amorphous InGaZnO$_{4}$ cooled from the melt at 3 K/ps, O atom (bonded to 2 In and 1 Zn; 3.26 Å from the defect) at an O vacancy (charge 0; the missing O was bonded to 1 In, 1 Ga and 2 Zn; nearest metals Ga at 1.6 Å, Zn at 1.9 Å, Zn at 2.5 Å, In at 2.5 Å and Ga at 3.5 Å)
functional: r2SCAN meta-GGA
remark: not checked against measurements; a learned potential made the glass; with the core hole its sign may differ
ΔE$_{B}$(O 1s, initial state) with respect to the pristine-film O average: -0.45 eV
O 1s BE shift (initial state only, same atom, defective minus pristine): -0.01 eV